{"compound": "CuAg3Cd2Si2S4Te4", "space_group": "C2", "method": "PET-OMAD-S+D3(BJ) (machine-learned potential)", "bulk elastic modulus [GPa]": 60}
{"compound": "Cd2CuP2O8", "space_group": "P-1, #2", "system": "(001)-oriented surface, 13.0-Å-thick slab", "method": "TM", "electron affinity (EA) [eV]": 5.12}
{"compound": "orthorhombic CuGeO3", "system": "substitutional N on the O site (3-fold site), 1 out of 18", "method": "r²SCAN+D3(BJ)", "remark": "not the ground state; doubtful", "total spin magnetic moment of the cell [Bohr magnetons]": 7}
{"compound": "Cd5ZnS4Se2", "space_group": "P3m1", "system": "neutral Zn-on-Se antisite (site 1 of 2), 36-atom cell, from the pure elements", "method": "vdW-DF3-opt2", "remark": "doubtful: it includes the strain energy of another functional's geometry", "formation energy E_f [eV]": 2.97}
{"compound": "PbPo", "space_group": "Fm-3m, #225", "system": "(001)-oriented surface, 6.6-Å-thick slab", "method": "TASK", "IP [eV]": 4.40}
{"compound": "W2MoN3", "space_group": "P-6m2, #187", "method": "r²SCAN+rVV10", "near-Fermi-level density of states (DOS, window half-width ≈ 0.2 eV) [states/eV per atom]": 0.513}
{"compound": "Hg2Zn4SeTe5", "space_group": "P3m1, #156", "system": "neutral O in an interstitial position, vs. pure elements, 36 atoms/cell", "method": "PBEsol", "formation energy E_f [eV]": -0.44}
{"compound": "HfZrCTe", "space_group": "P-3m1, #164", "system": "neutral Hf-on-Zr antisite defect, vs. pure elements, 32 atoms/cell", "method": "PBEsol", "formation energy E_f [eV]": 0.19}
{"compound": "V3W2Al", "space_group": "P4/mmm, #123", "method": "r²SCAN", "a-axis lattice constant [Å]": 3.123, "length of lattice vector c [Å]": 8.862}
{"compound": "Sc2GaAl2N5", "space_group": "R3m", "system": "Hg substituting for Al (site 2 of 2), 1 in 8", "method": "r²SCAN+rVV10", "total spin magnetic moment of the cell [Bohr magnetons]": 1, "largest on-site spin moment [Bohr magnetons]": 0.157}
{"compound": "AgAuS", "space_group": "P21/m, #11", "system": "substitutional P on the S site, 1 out of 12", "method": "r²SCAN+D3(BJ)", "a-axis lattice constant [Å]": 4.038, "lattice constant b [Å]": 6.159, "length of lattice vector c [Å]": 5.795, "average nearest-neighbor distance at the 4-coordinate dopant site [Å]": 2.410, "relative change in mean atomic volume [%]": -1.982}
{"compound": "Cs2ScTlI6", "space_group": "R-3, #148", "method": "r²SCAN", "a-axis lattice constant [Å]": 8.972, "length of lattice vector c [Å]": 20.44}
{"compound": "Ti2Pd2Ag", "space_group": "P4/mbm, #127", "system": "(100)-oriented surface, 7.4-Å-thick slab", "method": "HSE06", "near-Fermi-level density of states (DOS, window half-width ≈ 0.2 eV) [states/eV per atom]": 0.731}
{"compound": "3R-AgGaO2", "system": "substitutional Sb on the Ag site, 1 out of 7", "method": "HSE06", "remark": "doubtful: a hybrid seldom loses a moment, so this one has probably kept a false state from its start", "calculated largest Eg near the Fermi energy [eV]": 1.427, "calculated HOMO-LUMO gap [eV]": 0.000, "total spin magnetic moment of the cell [Bohr magnetons]": 0.000, "largest on-site spin moment [Bohr magnetons]": 0.000, "experimental value": "undoped AgGaO2 (α, delafossite, R-3m): band gap 2.38 eV"}
{"compound": "YZrB4", "space_group": "P6/mmm, #191", "method": "HSEsol", "calculated band gap Eg [eV]": 0.00}
{"compound": "ZrTiPd", "space_group": "P4/mmm, #123", "system": "neutral Ti vacancy, 54-atom simulation cell", "method": "PBEsol", "near-Fermi-level density of states (DOS, window half-width ≈ 0.4 eV) [states/eV per atom]": 0.868}
{"compound": "Mg3Ag2Al7", "space_group": "R-3m, #166", "system": "neutral Al-on-Ag antisite defect, 48-atom simulation cell", "method": "HSE06", "near-Fermi-level density of states (DOS, window half-width ≈ 0.4 eV) [states/eV per atom]": 0.291}
{"compound": "NbRu2Pt", "space_group": "P4/mmm, #123", "system": "neutral Pt vacancy, vs. pure elements, 32 atoms/cell", "method": "PET-MAD-S 1.6 (machine-learned potential)", "formation energy E_f [eV]": 3.83}
{"compound": "Cd4Zn2S5Te", "space_group": "Cm, #8", "system": "neutral Te-on-Cd antisite defect (site 3 of 4), vs. pure elements, 24 atoms/cell", "method": "vdW-DF2", "remark": "doubtful: it includes the strain energy of another functional's geometry", "formation energy E_f [eV]": 3.26}
{"compound": "NbNi", "space_group": "P4/mmm, #123", "method": "BEEF-vdW", "near-Fermi-level density of states (DOS, window half-width ≈ 0.2 eV) [states/eV per atom]": 0.965, "mean magnitude of the group velocity on the Fermi surface [10⁵ m/s]": 4.305}
{"compound": "RhCu5", "space_group": "R32", "system": "neutral Rh vacancy, 24-atom cell, Cu-rich", "method": "LDA", "remark": "doubtful: it includes the strain energy of another functional's geometry", "formation energy E_f [eV]": 1.68}
{"compound": "Ta2Nb2Ru", "space_group": "I4/mmm, #139", "method": "PBEsol", "near-Fermi-level density of states (DOS, window half-width ≈ 0.4 eV) [states/eV per atom]": 0.637}
{"compound": "YAg7Al5", "space_group": "C2", "system": "Ga substituting for Al (next to 6 Ag and 4 Al), 1 in 10", "method": "AM05", "remark": "doubtful: it includes the strain energy of another functional's geometry", "ΔE_sub [eV]": 0.02}
{"compound": "FeNi4", "system": "(100) film, about 7 Å thick ({211} on the underlying cubic axes), with Pt for the outermost Ni", "method": "r²SCAN", "total magnetic moment per atom [μB per atom]": 1.12}